Computed values

Q: What does DFT (PBEsol) give for YScTaNbO8 (No. 3)?
A: The directionally averaged hole effective mass (harmonic mean) is 2.157 m_0, the modulus of rigidity (Hill average) is 37.88 GPa, the VRH-averaged elastic modulus E is 102.2 GPa, the maximum zone-centre vibrational frequency of the computational cell is 808.1 cm-1, the Hill-averaged Poisson ratio is 0.348 and the polycrystalline longitudinal elastic wave velocity vl is 5.129 km/s.